Computed values

r2SCAN+rVV10 gives 4-layer GaSe with stacking sequence AbbA-BccB-CaaC-AccA (sites lettered from the bottom, anions in capitals) a lattice constant (fixed at the lone layer's) of 3.751 Å.

r2SCAN+rVV10 predicts that PtSSe(S-Pt-Se)/PtSe2 on sliding AbC AcB → AbC BaC, PtSSe on top and its atoms listed from the bottom (sites lettered from the bottom, anions in capitals, strained to a common lattice) (remark: not checked against measurements) has a lattice constant of 3.646 Å, a biaxial strain of the PtSe2 layer of -1.12 %, a biaxial strain of the PtSSe (S-Pt-Se from the bottom) layer of 1.09 %, a magnitude of the electrostatic potential step across a lone PtSSe layer on this lattice of 0.736 V, a change in the electrostatic potential step (vacuum above minus below) of -178.5 mV and a switchable 2D polarization (half the magnitude of the change in the vertical dipole per area) of 0.790 pC/m.

DFT (LDA) gives parallel bilayer WSi2N4, AbBcBbA BcCaCcB → AbBcBbA CaAbAaC sliding (under a vertical pressure of 1 GPa, sites lettered from the bottom, anions in capitals) (remark: not checked against measurements) a lattice constant (fixed at the lone layer's) of 2.885 Å, a change in the electrostatic potential step (vacuum above minus below) of -369.1 mV, a switchable 2D polarization (half the magnitude of the change in the vertical dipole per area) of 1.634 pC/m, a sliding barrier of 14.39 meV per unit cell, a sliding barrier per area of 1.996 meV/Å² and a peak interlayer shear stress of 601 MPa.

optB86b-vdW gives a 5-layer stack of InSe in AbbA BccB CaaC AbbA CaaC stacking (sites lettered from the bottom, anions in capitals) (remark: not checked against measurements) a lattice constant (fixed at the lone layer's) of 4.022 Å, an electrostatic potential step (vacuum above minus below) of -11.8 mV and an out-of-plane 2D polarization (positive upward) of -0.104 pC/m.

DFT (LDA) gives an α-In2Se3-type monolayer of AlGaSe3 (Se-Al-Se-Ga-Se from the bottom) (relaxed from a polar start, fourfold metal below and sixfold above) (remark: not checked against measurements; another form is lower than the polar one) a lattice constant of 3.732 Å, a thickness between its outer atomic planes of 6.25 Å, a height of the middle anion above the metals' mean of 0.355 Å, an out-of-plane 2D polarization (positive upward) of -11.70 pC/m and an electrostatic potential step (vacuum above minus below) of -1.322 V.

r2SCAN+rVV10 gives an α-In2Se3-type monolayer of Ga2Se2Te (Se-Ga-Se-Ga-Te from the bottom) (relaxed from a polar start, fourfold metal below and sixfold above) (remark: another form is lower than the polar one) a lattice constant of 3.898 Å.

r2SCAN+rVV10 gives an antiparallel bilayer of CdI2-type ZnI2 sliding from AbC AcB to AbC BaC stacking (sites lettered from the bottom, anions in capitals) a lattice constant (fixed at the lone layer's) of 4.033 Å.

r2SCAN+rVV10 gives a bilayer of HfSSe (Se-Hf-S from the bottom) on GaSe sliding from AbbA BaC to AbbA CbA stacking (sites lettered from the bottom, anions in capitals, strained to a common lattice) (remark: not checked against measurements) a lattice constant of 3.720 Å, a biaxial strain of the GaSe layer of -0.84 %, a biaxial strain of the HfSSe (Se-Hf-S from the bottom) layer of 0.89 %, a magnitude of the electrostatic potential step across a lone HfSSe layer on this lattice of 0.071 V, a change in the electrostatic potential step (vacuum above minus below) of -44.0 mV and a switchable 2D polarization (half the magnitude of the change in the vertical dipole per area) of 0.195 pC/m.

DFT (LDA) gives single-layer α-In2Se3-structured In2S2Se with atomic planes S/In/S/In/Se from the bottom up (relaxed from a polar start, fourfold metal below and sixfold above) (remark: not checked against measurements; another form is lower than the polar one) a lattice constant of 3.883 Å, a thickness between its outer atomic planes of 6.41 Å, a height of the middle anion above the metals' mean of 0.406 Å, an out-of-plane 2D polarization (positive upward) of -11.54 pC/m and an electrostatic potential step (vacuum above minus below) of -1.303 V.